Simulation summary

At the PBE level, TaTi3Si3Ge (Pmm2) (+2.4% biaxial strain in the (001) plane) shows a density of states within about 0.2 eV of the Fermi level of 0.608 states/eV per atom. At the PBEsol level, ordered HgS0.2Te0.8 (Cm, #8) (in the Cd5STe4 lattice) (remark: doubtful) shows a density of states within about 0.2 eV of the Fermi level of 0.059 states/eV per atom. According to PBE, AuAgSn3 (C2) (+3% uniaxial strain along [100]) has a density of states within about 0.2 eV of the Fermi level of 0.393 states/eV per atom. According to PBEsol, HfVNb2N4 (Pmm2) has a density of states within about 0.2 eV of the Fermi level of 0.418 states/eV per atom. According to optB88-vdW, CuGaNiPd (F-43m, #216) (P = 10 GPa) has a density of states within about 0.2 eV of the Fermi level of 0.506 states/eV per atom and a mean Fermi velocity of 5.880 10⁵ m/s. At the PBE level, InTe (Fm-3m) shows a density of states within about 0.2 eV of the Fermi level of 0.506 states/eV per atom. According to rVV10, S2Se2TaW (P3m1, #156) (+1.5% biaxial strain parallel to (0001)) (remark: doubtful: the average over energy may be far from the value at the Fermi level itself, and can even change the other way) has a density of states within about 0.2 eV of the Fermi level of 0.475 states/eV per atom. At the LDA level, Hg3Bi2 (Pn-3m) (remark: doubtful) shows a density of states within about 0.2 eV of the Fermi level of 0.539 states/eV per atom. According to PBE, B2 MgAu (Pm-3m) (+1.5% biaxial strain in the (111) plane) has a density of states within about 0.2 eV of the Fermi level of 0.291 states/eV per atom, a mean Fermi velocity of 13.28 10⁵ m/s, an energy relative to the unstrained cell of 3.912 meV/atom and a mean in-plane stress, positive in tension of 2.333 GPa. According to PBEsol, MoN2Nb (P-6m2, #187) (strained +3.38% in shear between [0001] and [11-20]) has a density of states within about 0.2 eV of the Fermi level of 0.432 states/eV per atom, a mean Fermi velocity of 4.036 10⁵ m/s, an energy relative to the unstrained cell of 3.839 meV/atom and a shear stress of 3.836 GPa. According to PBE, WC-type tungsten mononitride (uniaxial strain ∥ [11-20]: -0.75%) has a density of states within about 0.2 eV of the Fermi level of 0.521 states/eV per atom, a mean Fermi velocity of 6.999 10⁵ m/s, an energy relative to the unstrained cell of 0.895 meV/atom and a uniaxial stress, positive in tension of -3.884 GPa. At the LDA level, a sheet of HfVSe4 (+1% biaxial strain in its plane) shows a density of states within about 0.2 eV of the Fermi level of 0.544 states/eV per atom, a spin polarisation near the Fermi level of 66.33 % and a largest spin moment on one atom of 0.988 μB. At the MS2 level, ClNi3PY2 (R3m, #160) shows a density of states within about 0.2 eV of the Fermi level of 0.494 states/eV per atom. According to rSCAN, a two-dimensional crystal of ReS6W2 has a density of states within about 0.2 eV of the Fermi level of 0.469 states/eV per atom. According to PBE, Pb2Ge2Se3Te3 (Cm) (+4.5% uniaxial strain along [010], other dimensions held) has a density of states within about 0.2 eV of the Fermi level of 0.547 states/eV per atom. At the LDA level, CGe2Si3 (P3m1, #156) (P = 4 GPa) shows a density of states within about 0.2 eV of the Fermi level of 0.153 states/eV per atom. According to revPBE, BiNbO6Pb2 (P4/mmm, #123) has a density of states within about 0.2 eV of the Fermi level of 0.138 states/eV per atom. At the LDA level, CoSiH3 (Cmcm) (at 4 GPa) shows a density of states within about 0.2 eV of the Fermi level of 0.104 states/eV per atom. At the PBE level, TiW (Cmmm) shows a density of states within about 0.2 eV of the Fermi level of 1.406 states/eV per atom and a mean Fermi velocity of 4.020 10⁵ m/s. At the revPBE level, Co5Ru (P2/m, #10) (uniaxial strain ∥ [010]: +1%) shows a density of states within about 0.2 eV of the Fermi level of 1.352 states/eV per atom, a spin polarisation near the Fermi level of -46.40 % and a largest spin moment on one atom of 1.834 μB. According to rSCAN, Fe4N (tetrairon mononitride) (Pm-3m, #221) (uniaxial [001] strain of +1%, laterally clamped) has a density of states within about 0.2 eV of the Fermi level of 0.589 states/eV per atom, a spin polarisation near the Fermi level of -70.32 % and a largest spin moment on one atom of 3.048 μB. When unstrained Fe4N (Pm-3m) is measured, the ordered moment is 2 μB (for Fe, face-centre site). According to PBE, CdCu2O4Zn (Pm, #6) has a density of states within about 0.2 eV of the Fermi level of 0.816 states/eV per atom, a spin polarisation near the Fermi level of -21.58 % and a largest spin moment on one atom of 0.221 μB. According to PBE, ordered ZrSi0.75Ge0.25 (P2/m, #10) (in the Ti4Si3Ge lattice) has a density of states within about 0.2 eV of the Fermi level of 0.352 states/eV per atom. At the revPBE level, Al2PAs (R-3m) (+2% biaxial strain in the (0001) plane, other dimensions held) shows a density of states within about 0.2 eV of the Fermi level of 0.378 states/eV per atom, a mean Fermi velocity of 6.631 10⁵ m/s, an energy relative to the unstrained cell of 9.230 meV/atom and a mean in-plane stress, positive in tension of 3.704 GPa.